{"formula": "BeCd₄SeTe₄", "sg": "I-4m2, tetragonal", "xc": "DFT-PBEsol", "average electron effective mass [m_0]": 0.09}
{"formula": "Y₂SSe₂", "sg": "Immm, orthorhombic", "xc": "mTASK", "average electron effective mass [m_0]": 0.53}
{"formula": "AsSeCl", "sg": "P3m1, trigonal", "xc": "HLE16", "average electron effective mass [m_0]": 0.38}
{"formula": "YLiSe₂", "sg": "P3m1, trigonal", "xc": "WC", "average electron effective mass [m_0]": 0.78}
{"formula": "Zn₃MgCdS₂Te₃", "sg": "Cm, monoclinic", "xc": "DFT-PBEsol", "average electron effective mass [m_0]": 0.12}
{"formula": "Na₂RbSbO₄", "sg": "I-42m, tetragonal", "xc": "DFT-PBEsol", "average electron effective mass [m_0]": 0.44}
{"formula": "Ga₂Ag₂TeS₃", "sg": "C2, monoclinic", "xc": "DFT (LDA)", "average electron effective mass [m_0]": 0.09}
{"formula": "Ga₃BP₄", "sg": "Amm2, orthorhombic", "xc": "SG4", "remark": "doubtful", "average electron effective mass [m_0]": 0.40}
{"formula": "ScAlO3", "sg": "R3c", "xc": "vdW-DF3-opt2", "average electron effective mass [m_0]": 2.77}
{"formula": "CdAgCsO₂", "sg": "C2/m, monoclinic", "xc": "DFT-HSE06", "average electron effective mass [m_0]": 0.40}
{"formula": "PtBa₃O₄", "sg": "I4/mmm, tetragonal", "xc": "DFT-r2SCAN", "remark": "doubtful", "average electron effective mass [m_0]": 0.52}
{"formula": "MgGeSe₂", "sg": "P-3m1, trigonal", "xc": "SCAN", "average electron effective mass [m_0]": 0.17}
{"formula": "In₂Cu₂STeSe₂", "sg": "C2, monoclinic", "xc": "DFT-r2SCAN", "remark": "doubtful: the gap is so narrow that the bands may be inverted", "average electron effective mass [m_0]": 0.05}
{"formula": "Mg₃STe₂", "sg": "Imm2, orthorhombic", "xc": "r²SCAN+D3(BJ)+SOC", "average electron effective mass [m_0]": 0.24}
{"formula": "Mg₃BaS₄", "sg": "P6₃/mmc, hexagonal", "xc": "DFT-r2SCAN", "average electron effective mass [m_0]": 0.99}
{"formula": "PbMg₂GeP₂As₂", "sg": "C2, monoclinic", "xc": "DFT (LDA)", "average electron effective mass [m_0]": 0.08}
{"formula": "CuAlSeS", "sg": "Cc", "xc": "DFT-PBEsol", "average electron effective mass [m_0]": 0.16}
{"formula": "CuGeF₆", "sg": "P-1, triclinic", "xc": "r²SCAN+rVV10", "remark": "doubtful", "average electron effective mass [m_0]": 4.67}
{"formula": "ZrNaAsO₅", "sg": "C2/c, monoclinic", "xc": "AM05", "average electron effective mass [m_0]": 0.53}
{"formula": "Pb₂BO₃Br", "sg": "P321, trigonal", "xc": "DFT-r2SCAN", "average electron effective mass [m_0]": 0.85}
{"formula": "NbHf₂LuO₈", "sg": "I-4, tetragonal", "xc": "DFT-PBEsol", "average electron effective mass [m_0]": 2.09}
{"formula": "LuYH₄S₄Cl₂", "sg": "Pm, monoclinic", "xc": "DFT-PBEsol", "average electron effective mass [m_0]": 0.69}
{"formula": "ZnRbP", "sg": "P-6m2, hexagonal", "xc": "DFT-PBEsol", "average electron effective mass [m_0]": 0.14}
{"formula": "RbCsS", "sg": "R-3m, rhombohedral", "xc": "vdW-DF", "average electron effective mass [m_0]": 0.37}
{"formula": "InPOTeSe2", "sg": "P1", "xc": "DFT (LDA)", "average electron effective mass [m_0]": 0.28}
{"formula": "AgCaSeBr", "sg": "R-3m, rhombohedral", "xc": "r²SCAN+rVV10", "average electron effective mass [m_0]": 0.35}
{"formula": "ScYSe₂O₆F₂", "sg": "Pm, monoclinic", "xc": "DFT-r2SCAN", "remark": "doubtful", "average electron effective mass [m_0]": 2.11}
{"formula": "PbSr₄Te₅", "sg": "I4/m, tetragonal", "xc": "DFT-r2SCAN", "remark": "doubtful", "average electron effective mass [m_0]": 0.22}
{"formula": "MgThBr6", "sg": "P-31m", "xc": "r²SCAN+rVV10", "average electron effective mass [m_0]": 4.91}
{"formula": "Sr₂SH₂", "sg": "P-3m1, trigonal", "xc": "DFT (LDA)", "average electron effective mass [m_0]": 0.58}
{"formula": "Li₄RbCsCl₆", "sg": "C2/m, monoclinic", "xc": "SCAN", "average electron effective mass [m_0]": 0.44}
{"formula": "Cd2Hg4SeS5", "sg": "Cm", "xc": "DFT-r2SCAN", "average electron effective mass [m_0]": 0.04}